Calculated properties

Compound; System; Theory; Remark; Adsorption energy E_ads (negative = exothermic) [eV]
acetone adsorbed on amorphous SiO2 with 4.1 F per nm²; coverage 0.69 per nm², intact; HSE06-D3//r²SCAN+rVV10; "not checked against measurements; one small patch, and a learned potential made the glass; the surface is metastable, as it has a lower form; at best metastable, as a reacted form is lower in r2SCAN+rVV10"; -0.63